## rhombohedral Pt₂Cu₂Mn intermetallic (space group R-3m), on the lattice of Pt2Cu2Al
mBEEF results
near-Fermi-level density of states (DOS, window half-width ≈ 0.2 eV): 0.592 states/eV per atom
near-EF spin polarization: -24.51 %
max. atomic spin moment ms: 3.803 μB

## A15 V₃Ni, -2% uniaxial strain along [111]
DFT (r2SCAN) results
near-Fermi-level density of states (DOS, window half-width ≈ 0.2 eV): 1.360 states/eV per atom
ΔE vs. the undeformed cell: 3.569 meV per atom
stress along the uniaxial loading direction (positive for tension): -4.536 GPa

## LaGa2 (space group P6/mmm), on the lattice of CaGa2
WC results
near-Fermi-level density of states (DOS, window half-width ≈ 0.2 eV): 0.717 states/eV per atom
mean Fermi velocity ⟨vF⟩: 4.059 10⁵ m/s

## monoclinic PdAg₂Sn₄ intermetallic (space group C2/m)
rev-vdW-DF2 results
near-Fermi-level density of states (DOS, window half-width ≈ 0.2 eV): 0.413 states/eV per atom

## 6R-tantalum(IV) selenide, at 4.5 GPa
DFT (LDA) results
near-Fermi-level density of states (DOS, window half-width ≈ 0.2 eV): 0.509 states/eV per atom

## V4C2SnGe (space group P-6m2)
SCAN+rVV10 results
remark: doubtful: the average over energy may be far from the value at the Fermi level itself, and can even change the other way
near-Fermi-level density of states (DOS, window half-width ≈ 0.2 eV): 0.668 states/eV per atom

## cubic TiAl₇ intermetallic (space group Fm-3m), +1% biaxial strain in the (001) plane
hybrid DFT (HSE06) results
near-Fermi-level density of states (DOS, window half-width ≈ 0.2 eV): 0.543 states/eV per atom
ΔE vs. the undeformed cell: 0.217 meV per atom
mean in-plane normal stress in the tension-positive convention: 0.827 GPa

## Co2Ru2Ni3 (space group R3m)
DFT (r2SCAN) results
near-Fermi-level density of states (DOS, window half-width ≈ 0.2 eV): 1.216 states/eV per atom
near-EF spin polarization: -45.40 %
max. atomic spin moment ms: 1.946 μB